At the r²SCAN ΔSCF level, a complex of a Sn dopant on a Ga site and H in an interstitial position in ZB GaAs (charge 0, atom: As with 3 Ga at 2.45 Å and 1 Sn at 2.83 Å, 2.8 Å from the defect) (remark: such values missed their lab check; one k-point can split like atoms by about 0.3 eV) shows an As 3d core-level shift relative to the perfect crystal of -0.23 eV, an initial-state contribution to the As 3d core-level shift relative to the perfect crystal of -0.12 eV and a final-state contribution to the As 3d core-level shift relative to the perfect crystal of -0.11 eV. At the HSE06 ΔSCF on r²SCAN geometries level, a complex of an As dopant on a Si site and a Sc dopant on a Si site in 4H-SiC (4H polytype, charge 0, on the Si site with 4 C at 1.89 to 1.90 Å and the Si site with 4 C at 1.88 to 1.89 Å, atom: As with 4 C at 1.88 to 1.94 Å, part of the defect) (remark: such values missed their lab check) shows an As 3d core-level shift with respect to As_Si in the +1 charge state of -0.45 eV.